{"compound": "B2NP", "space_group": "P-4m2", "method": "PBEsol", "incompressibility [GPa]": 237}
{"compound": "ZnNi2Sc3", "space_group": "P4/mmm", "method": "HSE06", "lowest optical phonon frequency at Γ (imaginary shown as negative) [cm⁻¹]": 91.10}
{"compound": "ordered Ba0.5Sr0.5Te", "space_group": "R-3m", "system": "uniaxially strained by +3% along [11-20]", "method": "RS-DDH", "computed band gap [eV]": 2.63}
{"compound": "AlIn5Sb4As2", "space_group": "P3m1", "method": "r2SCAN", "cell volume per atom [Å³ per atom]": 32.0}